{"compound": "the reaction CH3N(CH2)NH2* → CH3N(CH)NH2* + H* on Ru(0001)", "method": "r2SCAN+rVV10//rev-vdW-DF2", "remark": "the same calculation in rev-vdW-DF2 missed its lab check", "activation energy (Ea) relative to the adsorbed reactant state [eV]": 0.50}
{"compound": "O elimination from cyclo[CH(O)CH2CH2CHCHCH]* on Rh(111) to give chd* + O*", "system": "chd: 1,3-cyclohexadiene", "method": "RPBE//rev-vdW-DF2", "activation energy (Ea) relative to the adsorbed reactant state [eV]": 0.72}
{"compound": "scission of surface-bound Al(CH3)3Cl into surface-bound Al(CH3)2Cl and CH3 on Mo(111)", "method": "RPBE//rev-vdW-DF2", "activation energy (Ea) relative to the adsorbed reactant state [eV]": 0.02}